Simulation summary

When K4Te2(CO3) (Pmmn) is calculated with r²SCAN, the enthalpy of formation is -1.45 eV/atom.
We ran r²SCAN on F9 Fr5 Pb2 (R32) and found that its enthalpy of formation is -2.69 eV/atom.
When TlLuWO6 (Pc) is calculated with HSE06, the enthalpy of formation is -2.13 eV/atom.
When Na2Mg(SeO4)2·2H2O (P-1) is calculated with r2SCAN+rVV10, the enthalpy of formation is -1.44 eV/atom.
We ran r2SCAN+U on Ba2 Mo5 O10 (P-1) and found that its enthalpy of formation is -2.23 eV/atom.
We ran r²SCAN on Mg1 P2 Sr2 (Cmc21) and found that its enthalpy of formation is -1.23 eV/atom.
We ran r²SCAN on Li1 Nd1 S2 (I41/amd) and found that its enthalpy of formation is -2.05 eV/atom.
We ran r²SCAN on NaRuO2 (Fd-3m) and found that its enthalpy of formation is -1.29 eV/atom.
When Mn2 O6 Ru1 Sb1 (P1) is calculated with r2SCAN+U, the enthalpy of formation is -1.66 eV/atom.
We ran r2SCAN+rVV10 on O12 Ra1 Rb4 U3 (Fmm2) (spin-paired calculation) and found that its enthalpy of formation is -2.99 eV/atom.
When Be5 N3 Ni1 (P-6m2) is calculated with r²SCAN, the enthalpy of formation is -0.75 eV/atom.
We ran r²SCAN on Cd1 Cs1 Na1 O2 (C2/m) and found that its enthalpy of formation is -1.29 eV/atom.
When YO(OH) (Pmn21) is calculated with GGA-PBE, the enthalpy of formation is -2.62 eV/atom.
We ran r²SCAN on CsZnN (Cmcm) and found that its enthalpy of formation is -0.07 eV/atom.
We ran r²SCAN on LaPt2Tl (P63/mmc) and found that its enthalpy of formation is -0.81 eV/atom.
When Cr1 F3 Na1 (P-1) is calculated with GGA-PBE, the enthalpy of formation is -2.43 eV/atom.
We ran r2SCAN+rVV10 on B2 Cl9 Li3 (C2) and found that its enthalpy of formation is -1.50 eV/atom.
As measured, Fe2 O3 (R-3c) has a formation enthalpy of -824.2 kJ/mol. We ran GGA-PBE on Fe2 O3 (P6/mmm) and found that its enthalpy of formation is -0.99 eV/atom.
When Ag1 F3 (C2/c) is calculated with r²SCAN, the enthalpy of formation is -1.16 eV/atom.
When Cd1 Mn2 O3 (Imm2) is calculated with r2SCAN+U, the enthalpy of formation is -1.71 eV/atom.
When F6 Rb1 Ta1 (Cmcm) is calculated with r²SCAN, the enthalpy of formation is -3.48 eV/atom.
We ran r²SCAN on As1 Ce1 Mn1 O1 (P4/nmm) and found that its enthalpy of formation is -2.13 eV/atom.
We ran PBE+U on α-BiFeO3 and found that its enthalpy of formation is -1.57 eV/atom.
When Rb2BaMgBr6 (Fm-3m) is calculated with r2SCAN+rVV10, the enthalpy of formation is -1.99 eV/atom.
When thortveitite-type Mn2As2O7 is calculated with r2SCAN+U+rVV10, the enthalpy of formation is -1.74 eV/atom.
We ran r²SCAN on Al4 Au4 Ba1 (I4/m) (spin-paired calculation) and found that its enthalpy of formation is -0.48 eV/atom.
We ran r2SCAN+U on Cu2 Mn1 O5 (Cc) and found that its enthalpy of formation is -1.05 eV/atom.
When Ag3SrTa3O10 (Fmm2) is calculated with GGA-PBE, the enthalpy of formation is -2.16 eV/atom.
When Os2 Yb1 (P63/mmc) (spin-paired calculation) is calculated with r²SCAN, the enthalpy of formation is -0.22 eV/atom.
In experiments on BaCO3 (Pnma), the formation enthalpy is -1216.3 kJ/mol (witherite, 298 K). We ran HSE06 on witherite (BaCO3) (Pnma) and found that its enthalpy of formation is -2.37 eV/atom.
When F5 Fe1 Pt1 (P-1) is calculated with r2SCAN+U, the enthalpy of formation is -1.96 eV/atom.
We ran r2SCAN+U+rVV10 on Cr1 Mo1 O6 Sr2 (I4/m) and found that its enthalpy of formation is -2.76 eV/atom.